| formula | case | method | remark | hopping barrier to a neighbouring vacant Zr site [eV] |
|---|---|---|---|---|
| Al at an Zr site in a-Zr<sub>61</sub>Ni<sub>39</sub> | averaged over sites | PBEsol on r2SCAN geometries | not checked against measurements; a learned potential made the glass; only 2 sites gave a value; sites were chosen for an easy hop of the host's atom | 1.29 |
| Ir at an Zr site in a-ZrB<sub>2</sub> | averaged over sites | RPBE on r2SCAN geometries | not checked against measurements; a learned potential made the glass; some hops don't start from their lowest state; sites were chosen for an easy hop of the host's atom | 1.32 |